At the SG4 level, LaNb2Al4 (I4/mmm) (remark: doubtful: it includes the strain energy of another functional's geometry) shows an E_form of -0.4 eV atom⁻¹. According to LDA, Li2CdSiSe4 (I-42m, no. 121) has an E_form of -0.8 eV atom⁻¹. At the LDA level, Y4CS3 (I4/mmm, no. 139) (remark: doubtful: it includes the strain energy of another functional's geometry) shows an E_form of -1.8 eV atom⁻¹. At the HSE06 level, AgAu3Cu2Ga4 (Amm2, no. 38) (remark: doubtful: it includes the strain energy of another functional's geometry) shows an E_form of -0.1 eV atom⁻¹. At the MACE-MPA-0 (machine-learned potential) level, CSi3 (Pmmn, no. 59) (remark: doubtful: it relaxed to a cell whose proportions differ from the given one's by over 8%) shows an E_form of 0.2 eV atom⁻¹. At the HSE06 level, Ni2CuIn2 (P3m1, no. 156) (remark: doubtful: it includes the strain energy of another functional's geometry) shows an E_form of -0.1 eV atom⁻¹. According to r²SCAN+SOC, Ta4GaTe4S4 (F-43m, no. 216) has an E_form of -0.8 eV atom⁻¹. According to PBEsol, Hf2CrRh (P4/mmm) has an E_form of -0.4 eV atom⁻¹. At the r2SCAN level, TaNb3As2P2 (Cm, no. 8) shows an E_form of -0.9 eV atom⁻¹. According to r²SCAN+rVV10, YBiO2I2 (P4mm, no. 99) (remark: doubtful: it includes the strain energy of another functional's geometry) has an E_form of -2.2 eV atom⁻¹. At the PET-OMAD-S (machine-learned potential) level, In4NPAs2 (Pmm2, no. 25) shows an E_form of -0.1 eV atom⁻¹. According to optB86b-vdW, Zr3TiS4Se4 (Cm, no. 8) (remark: doubtful: it includes the strain energy of another functional's geometry) has an E_form of -1.5 eV atom⁻¹. According to LDA, Sb2ScAlO6 (R3m, no. 160) (remark: doubtful: it includes the strain energy of another functional's geometry) has an E_form of -2.5 eV atom⁻¹. According to r²SCAN+rVV10, Sn6Te7S2 (P1, no. 1) has an E_form of -0.3 eV atom⁻¹. At the r²SCAN+SOC level, Ca2LaAu2 (P4/mbm, no. 127) (remark: doubtful: it includes the strain energy of another functional's geometry) shows an E_form of -0.7 eV atom⁻¹. According to SevenNet-l3i5 (machine-learned potential), Ca3Zn2As4 (C2/m) has an E_form of -0.9 eV atom⁻¹. According to PBEsol, Pd3Sn (I4/mmm, no. 139) has an E_form of -0.5 eV atom⁻¹. At the r2SCAN level, InAl4BP6 (Cm) shows an E_form of -0.5 eV atom⁻¹. According to HSE06, BaIrRhP2 (I-4m2, no. 119) (remark: doubtful: it includes the strain energy of another functional's geometry) has an E_form of -1.1 eV atom⁻¹. According to PBEsol, Mn2Co3NiAu2N (Fmm2) has an E_form of 0.0 eV atom⁻¹. According to MACE-MPA-0 (machine-learned potential), Ag4TeO4S (P213) has an E_form of -0.8 eV atom⁻¹. At the TM level, Zr6In4AlGa (I4/mmm) shows an E_form of -0.5 eV atom⁻¹. At the PBEsol level, RbPt2Se2S (C2/m, no. 12) shows an E_form of -0.7 eV atom⁻¹. According to N12, AgIn3Sb2Te2 (P-4m2) has an E_form of -0.1 eV atom⁻¹. According to vdW-DF-cx, Ba4SbAs3 (P1) (remark: doubtful: it includes the strain energy of another functional's geometry) has an E_form of -1.1 eV atom⁻¹. According to PBEsol, SrTiF6 (R-3m, no. 166) has an E_form of -3.6 eV atom⁻¹. According to r2SCAN, Ti4CP2N (P-3m1, no. 164) has an E_form of -1.4 eV atom⁻¹. According to HSE06, Ba4Ca3MgGe4 (Pm, no. 6) has an E_form of -0.6 eV atom⁻¹. According to r2SCAN, RaSrCdSb2 (Cmc2_1, no. 36) has an E_form of -1.0 eV atom⁻¹. At the r2SCAN level, Co5CuGa4 (P4/mmm, no. 123) (remark: doubtful) shows an E_form of -0.1 eV atom⁻¹. At the HSE06 level, Y4AuAl3 (P4/mmm, no. 123) (remark: doubtful: it includes the strain energy of another functional's geometry) shows an E_form of -0.6 eV atom⁻¹. According to rev-vdW-DF2, TiMoSe4 (C2/m) (remark: doubtful: it includes the strain energy of another functional's geometry) has an E_form of -0.8 eV atom⁻¹.